- Rb₂SeCl₆ (Fm3̄m, No. 225), point defect V_Rb⁰, cell size N_atoms = 36: r2SCAN average nearest-neighbor outward relaxation at the defect site 0.029 Å, maximum change in position of a host atom 0.051 Å
- Ga₃AlP₂Sb₂ (P3m1, No. 156), point defect V_Sb⁰ (next to 3 Al and 1 Ga), cell size N_atoms = 32: r2SCAN average nearest-neighbor outward relaxation at the defect site -0.180 Å, maximum change in position of a host atom 0.446 Å